Computed values

a-Al₂O₃ (7.2 OH/nm²), reaction [C5H7O2]* + Mo(PhEt)2 → [C5H7O2]Mo(PhEt)* + PhEt (Mo(PhEt)2 = bis(ethylbenzene)molybdenum) at a full inhibitor layer of acetylacetone (enol) (bound by Hacac + OH* → C5H7O2* + H2O; 3.6 per nm²), 1.11 nm² cell, gas at 10 Pa by transition-state theory on rev-vdW-DF2//r2SCAN+rVV10 (remark: not checked against measurements; crowded by its periodic images; from a constrained structure, not a true saddle; one patch of a glass that a learned potential made; the slab has a lower form; the top may be a constrained point on the way into the layer; the true top may be higher; with estimated vibrations) → Arrhenius activation energy for reaction from the adsorbed state (250 °C) 2.47 eV, log10 k_fwd (k_fwd in s⁻¹, adsorbed reactant) at 250 °C -11.5